gas-phase reaction SiHCl3 → SiHCl2 + Cl
functional: ωB97M(2)//PBE0-D3(BJ)
remark: not checked against measurements
molar enthalpy of reaction at 298 K: 463.4 kJ mol⁻¹

La/F co-substituted polar orthorhombic ZrO₂, La at 3.12% of the cation sublattice and F at 1.56% of the anion sublattice, fully relaxed, single Zr₃₁LaO₆₃F SQS
functional: HSE06
mean static dielectric constant at fixed strain: 25.2
static dielectric constant along the long a axis at fixed strain: 21.2
static relative permittivity εr along the b axis at constant strain: 27.2
static relative permittivity εr along the polar c-axis at constant strain: 27.2

the reaction MoH(Cp)* → MoH* + (Cp)* on Mo(111)
functional: RPBE//rev-vdW-DF2
activation energy (Ea) relative to the adsorbed reactant state: 1.37 eV

+2 charge state of a peroxide created by self-trapping of holes in a-In-Ga-O (In-to-Ga ratio of 3 to 1), localized within a few Å of an O site at the valence band maximum, originally coordinated by three In at 2.03, 2.05 and 2.21 Å
functional: HISS
remark: a learned potential made the glass; not checked against measurements, and a related check on crystals missed; one site in one model
trap depth Ec − Et (2+/0): 1.65 eV
trap level Et − Ev (2+/0): 1.55 eV

amorphous SiO2 with 4.1 OH per nm², reaction [C2H3O2]* + Ru(acac)3 → acac* + [C2H3O2]Ru(acac)2 (Ru(acac)3 = tris(acetylacetonato)ruthenium) at a full inhibitor layer of acetic acid (bound by AcOH + OH* → C2H3O2* + H2O; 3.4 per nm²), 1.45 nm² cell
functional: rev-vdW-DF2//r2SCAN+rVV10
remark: not checked against measurements; from a constrained structure, not a true saddle; one patch of a glass that a learned potential made; the slab has a lower form
transition-state energy relative to the separated reactants: 1.36 eV

Al (space group Fm3̄m, cubic), (111) cleavage with Pd replacing Al atoms at the fracture plane, Γ_Pd = 3.63 nm⁻² (1 per 4 primitive 2D cells), cell charge q = 0, cut between atomic planes spaced by 2.30 Å, post-cleavage state with Pd on the geometry-optimized surface
functional: r²SCAN
WF (of the face with Pd): 4.15 eV

bare TiSi₂ (C54) (001), reaction MoO2Cl2 → MoOCl2* + O* at a full inhibitor layer of butanal (bound by butanal → C4H7O* + H*; 3.8 per nm²), 1.57 nm² surface unit cell, gas-phase pressure of 10 Pa
functional: transition-state theory on r2SCAN+rVV10
remark: not checked against measurements; other bonds change too; the inhibitors move aside, over an unknown barrier; the slab has a lower form; with estimated vibrations
log10 of the site-normalized forward reaction rate in s⁻¹ at 400 °C, treating the reaction as irreversible: 4.2

HfO₄Zr (space group Pc, monoclinic), oxygen divacancy, polar orthorhombic phase, Hf and Zr in alternate (001) planes, charge -1, spin 1/2, on the O site with 2 Hf and 2 Zr at a mean 2.19 Å and the O site with 2 Hf and 2 Zr at a mean 2.19 Å, about C1 symmetry, nucleus: O with 2 Zr at 2.02 to 2.19 Å and 1 Hf at 2.09 Å, 3.6 Å from the atom with the most spin
functional: PBEsol on HSE06 geometries
remark: this charge is never the stable one
isotropic hyperfine interaction with the oxygen-17 nucleus: -7.71 MHz
axial component of the ¹⁷O hyperfine tensor, (A∥ − A_iso)/2: -1.69 MHz
electric quadrupole interaction constant eQV_zz/h of O-17: 1.35 MHz
N↑ − N↓ in the atom's Voronoi cell: 0.027 electrons

orthorhombic antipolar HfO₂ (space group No. 61, Pbca) containing beryllium on 9.38% of its cation sites and charge-balancing oxygen vacancies on 4.69% of its O sites, fully relaxed, single Hf₂₉Be₃O₆₁ SQS
functional: LDA
remark: not checked against measurements
pseudocubic lattice parameter, shortest axis: 4.952 Å
bpc (apc ≤ bpc ≤ cpc): 5.014 Å
largest of the three pseudocubic cell lengths: 5.148 Å

[TeF(OH)₃(H₂O)](aq) + HF ⇌ [TeF₂(OH)₂](aq) + 2 H₂O
functional: r2SCAN-D4/SMD//B3LYP-D4 with no outer waters
remark: not checked against measurements, and ωB97M-V/SMD's mean absolute error on binding constants is 8.1 log units
log K at 25 °C: 8.1

fluorinated α-Al2O3(0001), with 15.3 F per nm², ligand transfer F* + Zn(CH3)2 → CH3* + ZnF(CH3), which hands CH3 to a top Al atom (originally bonded to 3 O and 3 F), 1.37 nm² cell
functional: RPBE//r2SCAN+rVV10
remark: not checked against measurements; a surface atom is also pulled from its site; the product has a lower form
reaction energy ΔE = E(separated products) − E(separated reactants): 2.21 eV
E_des of the gaseous product: 0.68 eV

H-covered Si(001)-2×1 with rebonded SB steps, reaction Si2H6(g) + H* → Si2H5* + H2(g) (exchange with a surface group; the molecule's Si atom gives one of its own H atoms to the leaving group, and takes the surface's) at a surface Si atom that is rebonded to a step, 4.73 nm² cell
functional: HSE06-D3(BJ)//r2SCAN+rVV10
remark: not checked against measurements
activation barrier from the adsorbed state: 2.20 eV
transition-state energy relative to the separated reactants: 1.64 eV
reverse activation barrier measured from the adsorbed final state: 2.20 eV
max(Ej − Ei) over all states i and later states j of the reaction path, including the desorbed state: 2.20 eV

second transition state in the aqueous cleavage of the W-O bond of WO2(OH)-OWO2OH (a cluster model of WO3) by NH2OH (by its O), 3 further explicit waters, etchant at 1 mol/L, a path on which the metal first binds the new group; at this point: H transfer
functional: B3LYP-D4/C-PCM
tungsten–oxygen separation along the bond to the leaving group: 1.984 Å
imaginary frequency magnitude: 581 cm^-1

peroxide O-O bond arising from self-trapping of holes (net charge +2) in amorphous In-Ga-Zn-O with [In]:[Ga]:[Zn] = 2:1:1, residing within a few Å of an O atom with states at the top of the valence band, original first shell: 1 Ga at 1.88 Å, 2 Zn at 1.88 and 1.91 Å
functional: DD-PBE0
remark: a learned potential made the glass; not checked against measurements, and a related check on crystals missed; a single hole may be bound too weakly; one site in one model
effective electron–electron correlation energy U: -0.73 eV

hydroxylated monoclinic ZrO₂(1̄11) with 4.5 bridging OH nm⁻², reaction O-[C4H12NSi]* + MoO2Cl2 → O-MoOCl2(O[C4H12NSi])* at a full inhibitor layer of bis(dimethylamino)dimethylsilane (bound by SiMe2(NMe2)2 + H* → SiC4H12N* + C2H7N; 2.3 per nm²), less one molecule per cell,, 1.33 nm² surface unit cell, gas-phase pressure of 10 Pa
functional: transition-state theory on HSE06-D3(BJ)//r2SCAN+rVV10
remark: not checked against measurements; with estimated vibrations
log10 of the rate constant from the adsorbed state in s⁻¹ at 400 °C: -14.0

H-adsorbed Ir(100) (θ = 10.2 H/nm², initially adsorbate-free surface), 1.18 nm² surface cell
functional: r2SCAN+rVV10
remark: from a provisional projection
mean H-Ir ICOHP for added hydrogen bonded to 2 Ir: -2.23 eV
avg. H-Ir bond order from ICOBI, added H on 2 Ir: 0.32